Calculated properties

At the rev-vdW-DF2 level, the band of the bend of OH bonded to two Hf (the lower in wavenumber of 2 such; one mode per cell) at the reacting site before the step O-H* + SiMe2(NMe2)2 → O-SiMe2(NMe2)* + HNMe2 on hydroxylated monoclinic HfO2(-111) slab carrying 2.3 bridging and 2.3 terminal OH groups per square nanometer (1.3 nm² cell) (remark: not checked against measurements) shows an infrared band strength per cell for out-of-plane polarisation of 29 km/mol.

At the DFT (r2SCAN) level, an O atom (bonded to 1 In and 2 Zn; 3.42 Å from the defect) at interstitial H (charge +1; as a hydroxyl; nearest metals Zn at 2.4 Å, In at 2.5 Å, Zn at 2.6 Å, Ga at 3.3 Å and Ga at 3.7 Å) in InGaZnO4 in a low-density amorphous state at 4.75 g/cm³ (remark: not checked against measurements; a learned potential made the glass; without the cell's charged background, about 0.2 eV higher per unit of positive charge; with the core hole its sign may differ) shows an O 1s binding energy shift in the initial-state approximation, relative to the O mean in the pristine film of -0.15 eV and an O 1s binding energy shift in the initial-state approximation, relative to the same atom without the defect of 0.24 eV.

At the RPBE//rev-vdW-DF2 level, the reaction SiH2I* → SiH2* + I* on Mo/Si-terminated tetragonal MoSi2(110) shows a forward barrier E_a,fwd, referenced to the adsorbed reactant of 0.30 eV.

According to hybrid DFT (HSE06), an oxygen–zirconium divacancy in HfZrO4 (HZO) (Pc) (an ordered alloy, in its lowest form at each charge) (remark: the supercell may bias an open shell's anisotropy; not checked against measurements) has a lowest principal value of the force dipole tensor at defect charge q = -3, Fermi level at the top of the valence band (positive when it dilates the crystal) of 0.7 eV, an intermediate principal component of the defect elastic dipole in charge state -3, Fermi energy at the valence-band maximum, positive for a defect that expands the host of 12.7 eV and a P_max(q = -3, E_F = E_VBM), largest eigenvalue of the elastic dipole tensor (positive = expansion) of 15.1 eV.